DFT results

HSE06 hybrid DFT gives S incorporated on the Te sublattice in GaBiTe₂ (R3̄m, No. 166) (1-in-14 replacement) a computed max. energy gap near E_F of 0.549 eV and a computed occupied-unoccupied gap of 0.549 eV. r2SCAN+D3(BJ) predicts that a neutral Cu monovacancy in CuGaW₂O₈ (C2/c, No. 15) (48-atom supercell) has a computed max. energy gap near E_F of 1.054 eV and a computed occupied-unoccupied gap of 0.000 eV. DFT (PBEsol) predicts that Hg incorporated on the Au sublattice (site 2 of 5) in Au₁₂Ag₃Al (P4/mmm, No. 123) (1-in-24 replacement) has an energy of substitution of 0.61 eV. HSE06 hybrid DFT predicts that the (010) surface plane of YPtAg (Cmcm, No. 63) (9.5 Å thick) has an electron work function of 2.66 eV. HSE06 hybrid DFT gives the (100) surface plane of Cd₃Zn₂S₅ (Imm2, No. 44) (4.0 Å thick) an E_vac − E_VBM of 6.65 eV. DFT-LDA predicts that Ca₃WN₃ (P6₃/m, No. 176) (remark: doubtful: it includes the strain energy of another functional's geometry) has a formation energy from the elements of -1.35 eV/atom. PET-OMAD-S (machine-learned potential) gives a neutral Ga antisite on the N site in Zr₄GaPN₂ (P6̄m2, No. 187) (32-atom host supercell, chemical potentials taken from the elemental phases) a ΔE_f of 5.36 eV. AM05 predicts that Al3InGa2Te6 (Cm) (remark: doubtful: it includes the strain energy of another functional's geometry) has a formation energy from the elements of -0.22 eV/atom. rVV10 predicts that a neutral S antisite on the Se site (site 2 of 2) in W₃ReS₄Se₄ (Pmm2, No. 25) (24-atom host supercell, chemical potentials taken from the elemental phases) has a ΔE_f of -0.69 eV. SCAN+rVV10 gives the (100) surface plane of K₂NaI₃ (Immm, No. 71) (9.5 Å thick) (remark: doubtful: it includes the strain energy of another functional's geometry) a surface energy σ of 0.26 J/m². PET-OMAD-S (machine-learned potential) predicts that Cd₂HgTe₃ (Cc, No. 9) has a formation energy from the elements of -0.29 eV/atom. r2SCAN meta-GGA gives the (100) surface plane of HfCo₂Al₅ (I4/mmm, No. 139) (7.9 Å thick) a surface energy σ of 2.22 J/m².